Formula  Symmetry  System  Functional  Result
Hf2NbS3Te3  P3m1  neutral Hf vacancy (next to 6 S), 36-atom cell  HSE12  density of states within about 0.4 eV of the Fermi level 0.448 states/eV per atom
Sn$_{7}$Ti$_{10}$  P-31m, No. 162  -  hybrid DFT (HSE06)  density of states within about 0.4 eV of the Fermi level 0.608 states/eV per atom
Al$_{12}$Mn  Im-3, No. 204  lithium substituting for manganese, on 1 of 4 sublattice sites  r²SCAN-L  density of states within about 0.4 eV of the Fermi level 0.354 states/eV per atom
InAgGd  P-62m, No. 189  -  MGGAC  density of states within about 0.4 eV of the Fermi level 0.496 states/eV per atom; spin polarisation near the Fermi level -4.14 %; largest spin moment on one atom 6.940 μB
Nb$_{2}$Se$_{3}$  -  tantalum substituting for niobium (site 1 of 2) in a sheet, on 1 of 14 sublattice sites  DFT (r2SCAN)  density of states within about 0.4 eV of the Fermi level 0.381 states/eV per atom
Cu$_{2}$LaO$_{4}$  I4$_{1}$/a, No. 88  neutral copper monovacancy, periodic cell with 28 atoms  optB88-vdW  density of states within about 0.4 eV of the Fermi level 0.305 states/eV per atom; spin polarisation near the Fermi level 6.82 %; net spin moment of the cell 0.810 μB; largest spin moment on one atom 0.255 μB
CaYRh4Ge4  No. 65  Ir atom occupying a Rh lattice site (Ir(Rh)), 1-in-12 replacement  r²SCAN+rVV10  density of states within about 0.4 eV of the Fermi level 0.400 states/eV per atom
In$_{3}$La$_{10}$Sb$_{3}$  P-62m, No. 189  neutral antimony self-interstitial, periodic cell with 32 atoms  DFT (r2SCAN)  density of states within about 0.4 eV of the Fermi level 1.014 states/eV per atom
SrNiCuSi  P-6m2  Ag substituting for Cu, 1 in 8  DFT (PBEsol)  density of states within about 0.4 eV of the Fermi level 0.496 states/eV per atom
In5Te2Se2S  R3m  -  DFT (LDA)  density of states within about 0.4 eV of the Fermi level 0.400 states/eV per atom
MoTa  P4/nmm, No. 129  neutral oxygen interstitial defect, periodic cell with 32 atoms  hybrid DFT (HSE06)  density of states within about 0.4 eV of the Fermi level 0.544 states/eV per atom
Al$_{3}$Ga$_{2}$PtSc$_{3}$  P-62m, No. 189  -  r²SCAN+SOC  density of states within about 0.4 eV of the Fermi level 0.253 states/eV per atom
half-Heusler BiNiZr  -  -  vdW-DF3-opt2  density of states within about 0.4 eV of the Fermi level 0.749 states/eV per atom
K2MgCoH6  P-3  neutral K vacancy, 30-atom cell  hybrid DFT (HSE06)  density of states within about 0.4 eV of the Fermi level 0.189 states/eV per atom
Zn$_{6}$Au$_{6}$Ca  C2/m, No. 12  gallium substituting for zinc (site 2 of 2), on 1 of 12 sublattice sites  DFT (PBEsol)  density of states within about 0.4 eV of the Fermi level 0.283 states/eV per atom
RuZr$_{6}$Te$_{2}$  P31m, No. 157  -  r²SCAN+D3(BJ)-ATM  density of states within about 0.4 eV of the Fermi level 0.730 states/eV per atom